Formula	Symmetry	Case	Functional	Result
hafnium zirconate (HfZrO4)	Pc	Ta–H complex (Ta_Hf–H_i), polar orthorhombic phase, Hf and Zr in alternate (001) planes, charge -1, spin 1/2, about C1 symmetry	r2SCAN on HSE06 geometries	net spin on all the H atoms 0.05 electrons; net spin on all the Hf atoms 0.04 electrons; net spin on all the O atoms 0.23 electrons; net spin on all the Ta atoms 0.63 electrons; net spin on all the Zr atoms 0.06 electrons
rutile SnO2	P42/mnm	Zn on Sn's site next to interstitial H, charge 0, spin 1/2, about C1 symmetry	PBEsol on HSE06 geometries	net spin on all the H atoms 0.00 electrons; net spin on all the O atoms 1.03 electrons; net spin on all the Sn atoms -0.03 electrons; net spin on all the Zn atoms 0.00 electrons